| Formula | Case | Functional | Result |
|---|---|---|---|
| gaseous AlHCl2 | name: dichlorohydridoaluminium | ωB97X-D3(BJ) | r(Al-H) 1.560 angstrom; central atom–ligand distance d(Al–Cl) 2.080 angstrom; ∠Cl–Al–Cl 118 °; θ_Cl-Al-H 121 ° |
| gaseous AlH2(NMe2) | - | PBE0-D3(BJ) | d_Al-H (central atom-ligand bond) 1.583 angstrom; d_Al-N (central atom-ligand bond) 1.771 angstrom; IAO partial charge of the central Al atom 0.81 e; QTAIM atomic charge q(Al) at the central atom 2.27 e |
| gaseous AlH(OMe) | name: hydrido(methoxo)aluminium | ωB97X-D3(BJ) | central atom–ligand distance d(Al–H) 1.601 angstrom; r(Al-O) 1.691 angstrom; θ_H-Al-O 114 ° |
| gaseous AlH2(iBu)⁻ | doublet, anion of: dihydrido(isobutyl)aluminium | ωB97X-D3(BJ) | central atom–ligand distance d(Al–H) 1.645 angstrom; central atom–ligand distance d(Al–C) 2.030 angstrom; smallest ∠(C–Al–H) 109 °; max. bond angle C-Al-H 110 °; ∠H–Al–H 111 ° |
| the reactant complex of the gas-phase ligand exchange IrH(CO)4 + AlCl3 → IrCl(CO)4 + AlHCl2 | singlet | ωB97X-D3(BJ) | Al–H separation for the bond created by the reaction 3.04 angstrom; bond order (Mayer) of the Al–H bond formed on going from reactants to products 0.00 |
| gaseous AlH2(SiH3)⁻ | doublet, anion of: dihydrido(silyl)aluminium | ωB97X-D3(BJ) | central atom–ligand distance d(Al–H) 1.629 angstrom; r(Al-Si) 2.470 angstrom; ∠H–Al–H 113 °; θ_H-Al-Si 111 ° |
| gas-phase ligand exchange Al(CH3CH(CH3)O)(CH3)2 + BH3 → AlH(CH3)2 + BH2OCH(CH3)2 | - | ωB97X-D3(BJ) | newly formed Al–H bond distance in product 1 1.59 angstrom; Mayer bond order (MBO) of the newly formed Al–H bond in the first product 0.94; partial atomic charge (Hirshfeld) on Al in product 1 0.55 e; B-O bond length in the second product (bond formed by the reaction) 1.34 angstrom; BO_Mayer(B–O) of the new bond in product 2 1.39; B Hirshfeld charge (product 2) 0.18 e |
| gas-phase ligand-exchange reaction AlH(CH3)2 + AlI3 → Al(CH3)2I + AlHI2 | - | ωB97X-D3(BJ) | Al–H interatomic distance for the bond that reacts in the first reactant 1.59 angstrom; Mayer bond index for the Al-H bond that reacts in the first reactant 0.94; first reactant's Hirshfeld charge on aluminum 0.55 e; Al–I bond length (reacting bond, second reactant) 2.43 angstrom; Mayer bond order (MBO) of the reactive Al–I bond in the second reactant 1.29; q_Hirshfeld(Al) in reactant 2 0.35 e |